Simulation summary

Calculations on PdCa2O4 [#65] with vdW-DF3-opt1 yield a maximum phonon frequency at Γ (simulation cell) of 520.9 cm-1.
With PET-OMAD-S (machine-learned potential), we obtain for ordered Mg0.25Zn1.75Ge [#215] a maximum phonon frequency at Γ (simulation cell) of 267.9 cm-1.
Calculations on La2Mg3 [#12] with PET-MAD-S 1.6 (machine-learned potential) (remark: doubtful: the cells may differ in a second way, such as a distortion that only some of them made, so their differences needn't come from the stated change) yield a maximum phonon frequency at Γ (simulation cell) of 235.1 cm-1.
Calculations on CdZn2Mg3Cl6 [#12] with PET-OMat-S (machine-learned potential) yield a maximum phonon frequency at Γ (simulation cell) of 364.9 cm-1.
With DFT (PBEsol), we obtain for Sn3SSe2 [#12] a maximum phonon frequency at Γ (simulation cell) of 178.4 cm-1.
Calculations on MgCa2TeO6 [#12] with DFT (r2SCAN) yield a maximum phonon frequency at Γ (simulation cell) of 765.5 cm-1.
Calculations on NiCoMg4O6 [#12] with DFT (r2SCAN) yield a maximum phonon frequency at Γ (simulation cell) of 638.4 cm-1, a maximum local spin moment of 2.628 Bohr magnetons and an energy of mixing ΔE_mix (reference states: Mg2NiO3 and Mg2CoO3, both in space group P-3m1) of 2.898 meV atom⁻¹.
Calculations on ZnGeO3 [C2/c] with DFT (PBEsol) yield a maximum phonon frequency at Γ (simulation cell) of 798.5 cm-1.
Calculations on Hg2Zn2SeS2Te [#6] with DFT (r2SCAN) yield a maximum phonon frequency at Γ (simulation cell) of 287.9 cm-1.
With HSE06+D3, we obtain for GaAlS2F2 [#6] a maximum phonon frequency at Γ (simulation cell) of 832.0 cm-1 and an energy of mixing ΔE_mix (reference states: GaSF and AlSF, both in space group P3m1) of 0.280 meV atom⁻¹.
With rVV10, we obtain for Bi3SbTe6 [#8] a maximum phonon frequency at Γ (simulation cell) of 144.2 cm-1 and an energy of mixing ΔE_mix (reference states: Sb2Te3 and Bi2Te3, both in space group P-3m1) of 0.94 meV atom⁻¹.
With rVV10+U, we obtain for ZnPb2O2Cl2 [#12] a maximum phonon frequency at Γ (simulation cell) of 549.9 cm-1.
With MACE-MPA-0 (machine-learned potential), we obtain for Ag2Cs2SiC3 [#25] a maximum phonon frequency at Γ (simulation cell) of 1936 cm-1.
Calculations on Al2BiLaO6 [#107] with MACE-MPA-0 (machine-learned potential) yield a maximum phonon frequency at Γ (simulation cell) of 739.3 cm-1.
Calculations on BP [#42] with GFN1-xTB (tight binding) yield a maximum phonon frequency at Γ (simulation cell) of 916.8 cm-1.
With DFT (r2SCAN), we obtain for BiSrK [#129] a maximum phonon frequency at Γ (simulation cell) of 148.7 cm-1.
With DFT (r2SCAN), we obtain for SnLiCsBr2Cl4 [#5] a maximum phonon frequency at Γ (simulation cell) of 310.1 cm-1 and an energy of mixing ΔE_mix (reference states: CsLiSnCl6 and CsLiSnBr6, both in space group P312) of -2.191 meV atom⁻¹.
With DFT (r2SCAN), we obtain for Mg3BeS4 [#215] a maximum phonon frequency at Γ (simulation cell) of 464.0 cm-1.
Calculations on Al4Cu4W3Cr [#107] with MACE-MPA-0 (machine-learned potential) yield a maximum phonon frequency at Γ (simulation cell) of 274.5 cm-1 and an energy of mixing ΔE_mix (reference states: CrCuAl and WCuAl, both in space group P4/nmm) of 10.94 meV atom⁻¹.
With rVV10, we obtain for Mo2W2Se3S5 [Cm] a maximum phonon frequency at Γ (simulation cell) of 413.9 cm-1 and an energy of mixing ΔE_mix (reference states: MoWSe4 and MoWS4, both in space group P-6m2) of -2.455 meV atom⁻¹.
With DFT (r2SCAN), we obtain for BeMg3SeTeS2 [Cm] a maximum phonon frequency at Γ (simulation cell) of 486.3 cm-1 and an energy of mixing ΔE_mix (reference states: BeMg3SeTe3 and BeMg3SeS3, both in space group Cm) of -28.50 meV atom⁻¹.
With MACE-MPA-0 (machine-learned potential), we obtain for CsCN [#59] a maximum phonon frequency at Γ (simulation cell) of 2119 cm-1.
With PET-MAD-S 1.6+D3(BJ) (machine-learned potential), we obtain for Sb2Se3 [#12] a maximum phonon frequency at Γ (simulation cell) of 211.7 cm-1.
Calculations on TiMnF6 [#2] with DFT (r2SCAN) yield a maximum phonon frequency at Γ (simulation cell) of 612.6 cm-1 and a maximum local spin moment of 4.392 Bohr magnetons.
Calculations on K2Na2Cu4Te3Se [Cm] with hybrid DFT (HSE06) yield a maximum phonon frequency at Γ (simulation cell) of 199.7 cm-1 and an energy of mixing ΔE_mix (reference states: KNaCu2Te2 and KNaCu2Se2, both in space group P-3m1) of 9.732 meV atom⁻¹.
With DFT (PBEsol), we obtain for ordered Zn0.75Cd0.25S [#215] a maximum phonon frequency at Γ (simulation cell) of 318.8 cm-1 and an energy of mixing ΔE_mix (reference states: ZnS and CdS, both in space group F-43m) of 14.84 meV atom⁻¹.
Calculations on Ni2Co2AsP [#74] with DFT (PBEsol) yield a maximum phonon frequency at Γ (simulation cell) of 459.1 cm-1.
Calculations on Rh2CuSn [I4/mmm] with PET-OMat-S (machine-learned potential) yield a maximum phonon frequency at Γ (simulation cell) of 219.0 cm-1.
With DFT (LDA), we obtain for rutile TiO2 a maximum phonon frequency at Γ (simulation cell) of 817.7 cm-1.
With hybrid DFT (HSE06), we obtain for GaInFeMn [#47] (remark: doubtful) a maximum phonon frequency at Γ (simulation cell) of 233.5 cm-1 and an energy of mixing ΔE_mix (reference states: MnFeGa2 and MnFeIn2, both in space group P4/mmm) of 27.83 meV atom⁻¹.
Calculations on ordered Ba2Sb0.5P0.5 [#63] with rev-vdW-DF2 yield a maximum phonon frequency at Γ (simulation cell) of 172.8 cm-1.
Calculations on PdRb2Cl2FBr [#38] with hybrid DFT (HSE06) yield a maximum phonon frequency at Γ (simulation cell) of 418.4 cm-1.